Calculated properties

- NaLu$_{2}$AuO$_{4}$ in R-3m, #166: r²SCAN magnetic moment 0.00 Bohr magnetons per atom